First-principles data

PBEsol on HSE06 geometries gives iridium incorporated on the indium sublattice in cubic In2O3 (charge +2, spin 1, on the In site with 6 O at a mean 2.18 Å, about Ci symmetry, nucleus: In with 6 O at 2.10 to 2.37 Å, 3.37 Å from the atom with the most spin, mean of 2 alike) (remark: the isotropic part lacks core polarization) an isotropic ¹¹⁵In hyperfine coupling a of 76.4 MHz and an axial ¹¹⁵In hyperfine coupling b (A∥ = a + 2b) of 4.43 MHz.